DFT results

At the DFT-PBEsol level, TiCrAs [P-62m] shows a net magnetic moment of 0.0 μB/atom.

At the r²SCAN+rVV10 level, the (1 1 0) surface of clinoenstatite (magnesium metasilicate) [P2_1/c] shows a surface energy of 1.3 J/m2.